{"formula": "amorphous InGaZnO4 (cooled at 3 K/ps)", "case": "O atom (bonded to 2 Ga and 1 Zn; 2.99 Å from the defect) at an O vacancy (charge +2; the missing O was bonded to 1 In, 1 Ga and 2 Zn; nearest metals Zn at 2.2 Å, In at 2.5 Å, Ga at 2.7 Å, Zn at 3.0 Å and In at 3.5 Å)", "xc": "r²SCAN", "remark": "such values missed their lab check; a learned potential made the glass; includes a lasting rearrangement of the glass", "quadrupole coupling C_Q of ¹⁷O [MHz]": 4.38, "field-gradient asymmetry η": 0.69}